Computed values

A sheet of WMoS4 (+0.5% biaxial strain in its plane) was studied in hybrid DFT (HSE06), where its calculated minimum direct band gap equals 2.177 eV.
MgTi2O4 [Fd-3m] (+1% biaxial strain in the (001) plane) was studied in DFT-PBEsol (remark: doubtful), where its total energy per atom referenced to zero strain equals 1.209 meV/atom and its direction-averaged in-plane stress σ_ip (positive for tension) equals 1.935 GPa.
Within WC, LaPt₂Zn [P6₃/mmc] (remark: doubtful: the average over energy may be far from the value at the Fermi level itself, and can even change the other way) is found to have an average DOS within approximately ±0.4 eV of the Fermi level of 0.459 states/eV per atom.
Within rev-vdW-DF2, WMoTe4 [P-3m1] is found to have a CBM effective mass of 0.49 m_0.
Ba₄PbTi₅O₁₅ [P4/mmm] (+2.25% isotropic strain within the (001) plane) was studied in DFT-PBE, where its atomic volume equals 13.3 Å³/atom.
gallium antimonide (GaSb) was studied in MACE-MPA-0 (machine-learned potential), where its atomic volume equals 29.8 Å³/atom.
Within DFT-PBEsol, InGaSb₂ [P3m1] is found to have an atomic volume of 31.6 Å³/atom.
Zr₄Pt₃NiGe₄ [R3m] was studied in MACE-MPA-0 (machine-learned potential), where its atomic volume equals 19.2 Å³/atom.